Simulation summary

an additional H atom in a-W36Si14N50 (mean across models, saddle point controlling the easiest unbounded migration path) was studied in r2SCAN (remark: a learned potential made the glass), where its d_NN of H equals 1.52 Å and its number of nearest neighbors of H equals 2.